First-principles data

Q: What does PBEsol give for MgGa8 (space group I4/mmm)?
A: The density of states within about 0.4 eV of the Fermi level is 0.392 states/eV per atom and the highest zone-centre vibration of the computed cell is 205.4 cm⁻¹.

Task: estimate the r²SCAN result for a neutral vanadium-on-Mn antisite in orthorhombic TiV$_2$Mn (space group Immm, No. 71) (supercell of 36 atoms).
Answer: density of states within about 0.4 eV of the Fermi level 1.029 states/eV per atom

Q: What does HSE06 give for cubic WRu$_{12}$ (space group Im$\bar{3}$, No. 204)?
A: The density of states within about 0.4 eV of the Fermi level is 0.884 states/eV per atom.

Task: estimate the HSE03 result for the point defect $\mathrm{Mg_{Nb}}$ in tetragonal Nb$_4$O$_5$ (space group P4$_2$/nmc, No. 137) (substitution level 1/16).
Answer: density of states within about 0.4 eV of the Fermi level 0.204 states/eV per atom

Q: What does r2SCAN+SOC give for orthorhombic Ca$_2$RuIrSn$_4$ (space group Amm2, No. 38)?
A: The density of states within about 0.4 eV of the Fermi level is 0.431 states/eV per atom.

Task: estimate the r2SCAN+SOC result for NiSi2 (space group Fm-3m).
Answer: density of states within about 0.4 eV of the Fermi level 0.283 states/eV per atom

Task: estimate the HSE06 result for Li substituting for Ag in LaYAg2 (space group Fm-3m) (1 in 16).
Answer: density of states within about 0.4 eV of the Fermi level 0.693 states/eV per atom

Q: What does mBEEF give for monoclinic Zr$_2$TaWC$_4$ (space group P2/m, No. 10)?
A: The density of states within about 0.4 eV of the Fermi level is 0.291 states/eV per atom.

Task: estimate the mBEEF result for the point defect $\mathrm{Ti_{Si}}^{0}$ in hexagonal TiPtSi (space group P6$_3$mc, No. 186) (supercell of 36 atoms).
Answer: density of states within about 0.4 eV of the Fermi level 0.483 states/eV per atom

Task: estimate the PBEsol result for the point defect $\mathrm{V_{Mg}}^{0}$ (next to 12 Mg, 1 Ni and 1 Sr) in monoclinic SrMg$_{11}$Ni (space group C2/m, No. 12) (supercell of 52 atoms).
Answer: density of states within about 0.4 eV of the Fermi level 0.549 states/eV per atom

Q: What does r²SCAN give for the point defect $\mathrm{V_{In}}^{0}$ in orthorhombic InBi (space group Cmce, No. 64) (supercell of 32 atoms)?
A: The density of states within about 0.4 eV of the Fermi level is 0.517 states/eV per atom.

Q: What does r²SCAN give for orthorhombic Sc$_3$Ag$_2$RhGe$_3$ (space group Amm2, No. 38)?
A: The density of states within about 0.4 eV of the Fermi level is 0.451 states/eV per atom.

Task: estimate the r²SCAN result for the point defect $\mathrm{V_{La}}^{0}$ in tetragonal La$_2$AuGa$_7$ (space group P$\bar{4}$m2, No. 115) (supercell of 30 atoms).
Answer: density of states within about 0.4 eV of the Fermi level 0.318 states/eV per atom

Task: estimate the PBEsol result for monoclinic Zr$_5$C$_4$N (space group C2/m, No. 12).
Answer: density of states within about 0.4 eV of the Fermi level 0.185 states/eV per atom

Task: estimate the rMS-RPBEl result for monoclinic Co$_2$Hf$_3$Si$_4$ (space group C2/m, No. 12).
Answer: density of states within about 0.4 eV of the Fermi level 0.546 states/eV per atom

Task: estimate the r2SCAN+SOC result for vanadium at the W position in cubic WAl$_{12}$ (space group Im$\bar{3}$, No. 204) (substitution level 1/4) (remark: doubtful).
Answer: density of states within about 0.4 eV of the Fermi level 0.354 states/eV per atom